| Compound | Symmetry | System | Theory | Remark | Result |
|---|---|---|---|---|---|
| Al₃Ru₂ | #139 | vacancy-mediated migration of Mg, on Ru's site, paired with a vacancy of Ru | r2SCAN | not checked against measurements; an upper bound; activation energies built on it missed their lab check | activation energy for migration within the (001) plane 3.24 eV; upper-bound activation energy for migration in three dimensions 6.56 eV; highest saddle-point energy for solute jumps, relative to the most stable solute–vacancy pair 2.25 eV |
| hexagonal gallium mononitride | - | Cd replacing Ga next to Mn replacing Ga (Cd_Ga–Mn_Ga), charge 0, spin 3/2, about Cs symmetry, nucleus: Ga with 4 N at 1.94 to 1.97 Å, 3.17 Å from the atom with the most spin, mean of 2 alike | HSE06 | the isotropic part lacks core polarization | ⁶⁹Ga isotropic hyperfine coupling 13.2 MHz; Ga-69 dipolar hyperfine constant A_dip (A∥ = A_iso + 2A_dip) 0.76 MHz |
| reaction TiCp2* → Ti(cyclo[CCHCHCHCH])(Cp)* + H* on Si/Ti-terminated Ti5Si3(0001) | - | - | rev-vdW-DF2 | the program warned about an electronic state | transition-state C–H bond length for the bond being broken 1.48 Å; TS imaginary mode frequency with a frozen slab (absolute value) 1116 1/cm; q_Bader(ads) at the TS -1.08 e; ΔE_ZPE‡ for the forward reaction -0.02 eV |
| the reaction Rh(CH2CHCH2)(CO)2* → Rh(CO)2* + CH2CHCH2* on Rh(211) precovered with 7.5 CO per nm² | - | 1.07 nm² cell | rev-vdW-DF2 | the layer rearranges into a higher form than its reference, and a lower one may exist | transition-state Rh–C bond length for the bond being broken 2.54 Å; TS imaginary mode frequency with a frozen slab (absolute value) 105 1/cm; q_Bader(ads) at the TS 0.10 e; ΔE_ZPE‡ for the forward reaction -0.02 eV |